Calculated properties

Mn on the Ni site at the coincidence interface between NiAl(110) and Si-terminated 3C-SiC(111) (solute substitution for Ni at a distance of 1.2 Å from the interface plane, one solute per 1.16 nm², 10:14 surface-cell coincidence, 10.9° rotation, strain on SiC 1.4% and -0.6%) was studied in DFT (r2SCAN) (remark: not checked against measurements; an idealized interface, with no sites tried inside the SiC), where its segregation energy from a substitutional site in bulk NiAl (negative if bound) equals -0.60 eV.